Simulation summary

(0001) surface of ruthenium with every fcc hollow occupied by one hydrogen atom, surface Ru atom (bonded to 3 H and 9 Ru, and to Cl of the adsorbate; 0.1 Å above the adsorbate-free surface's top heavy atom) beside reacted Cl2 (split into 2 × Cl (on Ru)), coverage 0.99 per nm²
functional: r2SCAN+rVV10
remark: other products may be lower
length of the shortest ruthenium–hydrogen bond: 1.89 angstrom
maximum Ru–H bond length: 1.97 angstrom
shortest Ru–Ru bond: 2.67 angstrom
maximum Ru–Ru bond length: 2.75 angstrom
surface–adsorbate Ru–Cl bond length: 2.48 angstrom